DFT results

Crystal  Symmetry  Case  Method  Remark  Result
AuBiOS  No. 67  -  PBEsol  -  volume 17.9 Å³/atom
Ge2Sb4STe7  Cm  -  OFR2  -  theoretical gap between filled and empty levels 0.043 eV
Ti₂AlSn  No. 123  neutral point defect Al_Sn, vs. pure elements, 32 atoms/cell  HSE06  doubtful: it includes the strain energy of another functional's geometry  formation energy -0.33 eV
FeAu₄  No. 139  -  EAM (force field)  -  shear modulus (Hill average) 35.55 GPa; Young's modulus (Hill average) 99.52 GPa; elastic constant C11 235.8 GPa; elastic constant C12 127.9 GPa; elastic constant C13 151.7 GPa; elastic constant C33 170.0 GPa
ZrTa3Ga2  Fmm2  -  PET-OMAD-S (machine-learned potential)  without LO-TO splitting  highest zone-center phonon 282 cm-1
CaHI  -  Sr substituting for Ca in a sheet, 12.5% Sr  HSE06  -  electron affinity 2.35 eV
MgLa₂Pt₃Sn₄  No. 21  point defect Bi_Sn (site 3 of 3), 1 in every 12 substituted  PET-OMAD-S (machine-learned potential)  -  substitution energy 0.29 eV
Ba₃Au₂Zn₂P₄  No. 164  point defect Ag_Zn, 1 in every 8 substituted  PBEsol  -  substitution energy 0.28 eV
Sc6Al2CO  Fm-3m  -  HSE06  -  density of states within about 0.4 eV of the Fermi level 0.385 states/eV per atom
Y₆SiC₂I₆  No. 12  -  SCAN+rVV10  doubtful: it includes the strain energy of another functional's geometry  energy of mixing from Y2CI2 and Y2SiI2 in the R-3m structure 25.11 meV/atom
CuZnF₅  No. 15  -  PBEsol  not the ground state; doubtful: the moment doesn't fit the electron count, so bands are partly filled on this k-mesh  density of states within about 0.4 eV of the Fermi level 0.295 states/eV per atom; spin polarisation near the Fermi level 22.84 %; largest spin moment on one atom 0.828 μB
Na3LuCl6  R-3  neutral Cl interstitial, 30-atom cell  r2SCAN50  -  net spin moment of the cell 1 μB; largest spin moment on one atom 0.416 μB